vdW-DF2 gives tetrakis(dimethylamido)hafnium(IV) on the bare (0001) face of rhenium (non-dissociative adsorption, θ = 0.95 nm⁻²) a shortest bond from adsorbate N to surface Re of 2.47 angstrom.